DFT results

When NiZnAl4 (space group I422) is calculated with DFT-LDA, the N(E) within ~0.2 eV of EF is 0.353 states/eV per atom.